Simulation summary

crystal & space group & system & method & result \\
\hline
Li$_2$BiNbO$_6$ & Amm2 & - & PBE & calculated band gap 0.42 eV \\
VW$_3$Ge$_2$Si$_6$ & Cm & biaxially strained by -2% in the (100) plane & PBEsol & lattice parameter a 7.965 Å; lattice parameter b 4.453 Å; unit cell dimension c 8.903 Å; volumetric mass density 9.636 g/cc; average nearest-neighbour interatomic distance 2.558 Å; shortest Ge–X distance (X in the first shell) 2.560 Å \\